Formula; Space group; Case; Method; Remark; Result
pristine TiN(100); -; "reaction Ru(EtCp)2 → C14H17Ru* + H* (by C-H scission, on the surface's metal atoms; Ru(EtCp)2 = bis(ethylcyclopentadienyl)ruthenium) at a full inhibitor layer of thiophene (bound by thiophene → C4H3S* + ½ H2; 3.9 per nm²), less one molecule per cell,, A = 1.78 nm², P = 10 Pa"; transition-state theory on optB88-vdW//r2SCAN+rVV10; "not checked against measurements; assumes that the H is carried off; from a constrained structure, not a true saddle; other bonds change too; with estimated vibrations"; "log10 of the net rate per site in s⁻¹ at 150 °C, ignoring competing reactions -1.1; log10 of the net rate per site in s⁻¹ at 250 °C, ignoring competing reactions -0.5; log10 of the net rate per site in s⁻¹ at 350 °C, ignoring competing reactions -0.5"
S-site O in free-standing 1T-SnS₂ single layer; -; -; hybrid DFT (HSE06); "a lower bound, as the guest's own compounds aren't counted; not checked against measurements"; "formation energy at q = 0 under tin-rich conditions with O₂ gas as the oxygen source -1.93 eV; formation energy at q = 0 under sulfur-rich conditions with O₂ gas as the oxygen source -1.25 eV"
AuAl; P21/m; Au vacancy, cell with β = 92°; DFT (r2SCAN); "this method missed its lab check on diffusion in compounds; a lower path may exist"; "migration barrier along b 0.87 eV; E_f + Em for diffusion along [010], stoichiometric crystal at 300 °C 1.62 eV"
vacuum-separated HfO₂ (011) slab containing 8 cation planes and constructed from the non-centrosymmetric orthorhombic structure (space group Pca2_1); -; bulk P along [001], 1 surface oxygen per face per 37 Å² cell replaced, each by 2 fluorine atoms; r2SCAN+rVV10; "not checked against measurements; it may have no barrier to the lower form; only metastable; the k-mesh can miss a band edge"; "electron affinity χ of the positively poled surface, referenced to the bulk conduction band minimum 2.53 eV; electron affinity (EA) based on the bulk conduction band edge, on the face with negative polarisation charge 3.85 eV"
α-quartz SiO2; P3221; B on Si's site next to N on O's site, charge +1, C1 symmetry, local vibrational mode: the 3rd highest of 3, shared by the defect's N and B, in a phonon gap; RPBE at r2SCAN's lattice; its lab check passed, but had no case like this; harm. freq. 977 1/cm
amorphous In-Ga-Zn oxide (In:Ga:Zn = 1:3:2); -; "In atom (bonded to 5 O; 3.84 Å from the defect) at an O vacancy (charge +2; the missing O was bonded to 3 Ga; nearest metals Ga at 1.7 Å, Ga at 1.9 Å, Zn at 3.1 Å, Zn at 3.3 Å and Ga at 3.4 Å)"; DFT (r2SCAN); "not checked against measurements; a learned potential made the glass; includes a lasting rearrangement of the glass; without the cell's charged background, about 0.2 eV higher per unit of positive charge; with the core hole its sign may differ"; "initial-state In 1s core-level binding energy shift relative to the In average in the defect-free film 0.41 eV; initial-state In 1s core-level binding energy shift relative to the same atom in the defect-free structure 0.30 eV"
Cl⁻ formation from gaseous SiCl₂Br by electron-induced ion-pair dissociation, leaving SiClBr⁺; -; -; B2GP-PLYP-D3(BJ)//ωB97X-D3(BJ); not checked against measurements; reaction threshold energy from thermochemistry at 0 K 8.65 eV
Pt(111) surface with adsorbed Pt(acac)2; -; acac: acetylacetonate; optB88-vdW//rev-vdW-DF2; the same calculation in rev-vdW-DF2 missed its lab check; "adsorption energy (negative values indicate binding) -2.62 eV; formation energy (reference phases: Pt(s), CH₄(g), H₂O(g), H₂(g)) 9.29 eV"
gaseous Ru(dmae); -; name: (2-dimethylaminoethoxo)ruthenium; B2GP-PLYP-D3(BJ)//ωB97X-D3(BJ); "not checked against measurements; not a one-electron transition, so may not be a spectrum's first strong band"; first VDE of the corresponding monoanion 0.61 eV
reaction dmap* → CH3N(CH3)CHCH(CH3)O* + H* on Ni/Si-terminated NiSi(111); -; dmap: 1-dimethylamino-2-propoxide; rev-vdW-DF2; this method missed its lab check; ETS − EIS, with the adsorbed reactant as initial state 1.32 eV
Ge(111) surface with each topmost Ge atom bonded to one H atom; -; etch step (*Ge)GeI3 → *GeI + GeI2(g) (GeI2 leaving), 1.25 nm² supercell; HSE06-D3(BJ)//r2SCAN+rVV10; not checked against measurements; reaction energy (to the adsorbed products, before desorption) 0.36 eV
rhombohedral BTO; -; C incorporated on the O sublattice; DFT (r2SCAN); -; "nearest-neighbor C-O distance (charge state +6) 1.29 Å; C dopant offset from the lattice site at q = +6 2.55 Å; nearest-neighbor C-O distance (charge state +4) 1.28 Å; C dopant offset from the lattice site at q = +4 0.96 Å; nearest-neighbor C-Ti distance (charge state -2) 1.89 Å; C dopant offset from the lattice site at q = -2 0.04 Å"
amorphous InGaZnO4 of low density (5.53 g/cm³); -; "In atom (bonded to 5 O; 3.50 Å from the defect) at interstitial H (charge +1; as a hydroxyl; nearest metals Zn at 2.5 Å, Zn at 2.5 Å, In at 2.8 Å, Zn at 3.4 Å and In at 3.5 Å)"; LAK on r2SCAN geometries; "such values missed their lab check, which had only other elements; a learned potential made the glass; the sign means little, as η is near 1"; ¹¹⁵In quadrupolar coupling constant C_Q -228 MHz
the second intermediate in the aqueous cleavage of the Si-N bond of Si(OSi(OH)3)(OH)2-NHSiH3 (a cluster model of nitride with silica on it) by HF2⁻; -; "3 further explicit waters, etchant at 1 mol/L, associative path; at this point: adduct"; ωB97M-V/SMD//B3LYP-D4; -; "WBI of the Si–N bond to the leaving group 0.40; intrinsic atomic orbital partial charge on the central silicon atom 1.90 e; IAO charge q(N) of the leaving atom -0.95 e; Wiberg bond index (WBI) for the new Si-F bond 0.48"
gas-phase dissociative electron attachment e⁻ + SiMe(OMe) → SiMe⁻ + OCH3; -; -; CCSD(T)//ωB97X-D3(BJ); not checked against measurements; reaction threshold energy from thermochemistry at 0 K 3.92 eV
Ge₄Hf₃Ni₄; Immm; r2SCAN-relaxed structure, a < b < c; DFT (r2SCAN); -; ballistic conductance per unit area across the (111) plane 0.226 ×10¹⁵ S/m²
ruthenium metal; P6₃/mmc; exchange of a solute Pt atom with a neighboring Ru vacancy, jump vector (0.33, 0.67, 0.5) in fractional coordinates, jump length 2.64 Å; PBEsol + a wind-force scattering model; "the same calculation in r2SCAN missed its lab check; its sign is often wrong in transition metals"; K (= Z*w·ρ, j ∥ jump direction, negative along the electron flow) 26 μΩ cm
CH₃CH₂OH(a) → CH₂CH₂OH(a) + H(a) on the Mo(110) surface with a preadsorbed bromine density of 5.3 atoms/nm²; -; 1.12 nm² surface supercell; RPBE//rev-vdW-DF2; -; ΔEa,app (covered − clean), with gas-phase reference states 0.71 eV
isolated Mg⁰–Cd⁰ atom pair; -; CM-frame energies, classical scattering off the repulsive wall of the lowest electronic state found; scalar-relativistic Hartree-Fock; not checked against measurements; "transport cross section at 100 eV 3.71 Å²; transport cross section at 300 eV 2.23 Å²; transport cross section at 1000 eV 1.09 Å²; transport cross section at 3000 eV 0.518 Å²"
missing O atom with 2 H atoms added, near the boundary of amorphous SiO₂ on amorphous InGaZnO₄; -; 3.3 Å into the a-InGaZnO₄ from interface 1; HISS; "one site in one model; includes a wider rearrangement of the stack; a lower structure may be missing; not checked against measurements"; binding energy against dissociation into 2 free H atoms (positive = bound), with charge +2 conserved 4.86 eV
amorphous phase of Zr₂Al₂O₇; -; reaction Al-O + HF → Al-F + H-O of one molecule with one Al-O bond, at one 1.78 Å bond picked as typical, with the attacked Al bonded to 5 O, and the leaving O to 2 Al and 1 Zr at angles of 95° and 136° to the bond, in the product; r2SCAN+rVV10; "a learned potential made the glass; other bonds change too; the molecule falls apart with no barrier; the attacked bond doesn't fully break"; "Al–O distance for the scissile bond (attacked to departing atom) 1.87 Å; internuclear distance r between the attacked aluminum and the fluorine of the attacking molecule 1.75 Å; distance between the F of the molecule and the transferred H 1.92 Å; r(leaving O···transferred H) 0.98 Å"
bixbyite indium(III) oxide; Ia3̄; Mo incorporated on the In sublattice adjacent to C incorporated on the O sublattice, C1-symmetric defect with net charge +1; RPBE at r2SCAN's lattice; -; carbon–molybdenum bond distance in the defect center 1.789 Å
loss of CO from gas-phase FeCl₂(CO)₄⁺ to form FeCl₂(CO)₃⁺; -; -; ωB97M-V//ωB97X-D3(BJ); "not checked against measurements; a ground state's spin is unsure"; energy of dissociation at 0 K 0.38 eV
interstitial boron at the Σ = 5 (310)[001] symmetrical tilt grain boundary in Al₃Sc (L12 structure); -; lowest-energy interstitial site, one solute atom per 1.06 nm²; DFT (r2SCAN); not checked against measurements; segregation energy referenced to an interstitial site in bulk Al₃Sc (negative values favor segregation) -1.05 eV
sapphire (aluminum oxide); -; O vacancy adjacent to Si incorporated on the Al sublattice, charge -1, atom: Al with 5 O at 1.87 to 2.07 Å and 1 Si at 2.34 Å, 2.0 Å from the defect; r2SCAN ΔSCF; such values missed their lab check, which had only other elements; "EB(Al 2p) − EB(Al 2p, perfect crystal) -1.83 eV; initial-state component of the aluminum 2p XPS chemical shift, referenced to the defect-free host -1.35 eV; core-hole screening component of the aluminum 2p XPS chemical shift vs. the defect-free crystal -0.48 eV"
amorphous MoO₃ with 4.1 OH/nm² (model of the native oxide on Mo); -; bis(acetylacetonato)dioxomolybdenum adsorbed, 1.46 nm² surface unit cell; transition-state theory on HSE06-D3(BJ)//r2SCAN+rVV10; "not checked against measurements; one patch of a glass that a learned potential made"; "Arrhenius activation energy for molecular desorption (250 °C) 1.60 eV; log10 k_des (k_des in s⁻¹) for desorption of the intact molecule at 150 °C 0.1; log10 k_des (k_des in s⁻¹) for desorption of the intact molecule at 250 °C 3.8; log10 k_des (k_des in s⁻¹) for desorption of the intact molecule at 350 °C 6.2; log10 k_des (k_des in s⁻¹) for desorption of the intact molecule at 450 °C 8.0"
gas-phase dissociative electron attachment e⁻ + GaCpMe2 → GaMe2⁻ + Cp; -; -; B2GP-PLYP-D3(BJ)//ωB97X-D3(BJ); not checked against measurements; reaction threshold energy from thermochemistry at 0 K 2.13 eV
Rh(CH3C(O)CHC(CH2)O)(acac)2 adsorbed on Rh(111); -; acac: acetylacetonate; r2SCAN+rVV10//rev-vdW-DF2; "the same calculation in rev-vdW-DF2 missed its lab check; the slab's lower magnetic state isn't used"; formation energy (reference phases: Rh(s), CH₄(g), H₂O(g), H₂(g)) 14.45 eV
second intermediate in the aqueous cleavage of the Si-N bond of SiF3-NHSiH3 (a cluster model of silicon nitride) by acetic acid; -; "3 further explicit waters, etchant at 1 mol/L, associative path; at this point: adduct"; B3LYP-D4/C-PCM; -; "length of the Si–N bond to the leaving group 1.751 Å; Si–O distance to the incoming group 1.682 Å; bond angle between the newly attached and departing groups 121 °"
isolated As⁰–Sb⁰ atom pair; -; lowest electronic state found, unrestricted calculation; scalar-relativistic r2SCAN; -; "net number of unpaired electrons at 1.4 Å 0.00; net number of unpaired electrons at 1.5 Å 0.00; net number of unpaired electrons at 1.6 Å 0.00; net number of unpaired electrons at 1.8 Å 0.00; net number of unpaired electrons at 2 Å 0.00; net number of unpaired electrons at 2.2 Å 0.00"
substitutional Si on the C site near the SiO₂/4H-SiC(112̄0) interface; -; 6.8 Å inside the 4H-SiC as measured from interface 2, site with 4 bonds to Si; HISS; "one site in one model; one charge is only metastable; the same calculation in HSE06 missed its lab check"; (+2/+1) charge transition level above the VBM of 4H-SiC -0.07 eV
amorphous In-Ga-Zn-O (In:Ga:Zn = 2:1:3); -; "O atom (bonded to 1 In, 1 Ga and 2 Zn; 3.38 Å from the defect) at an O vacancy (charge 0; the missing O was bonded to 2 In and 1 Zn; nearest metals Zn at 1.7 Å, In at 1.9 Å, In at 2.1 Å, In at 3.3 Å and Zn at 3.5 Å)"; LAK on r2SCAN geometries; "such values missed their lab check; a learned potential made the glass; it may ionize in a larger cell"; ¹⁷O QCC (C_Q) -1.51 MHz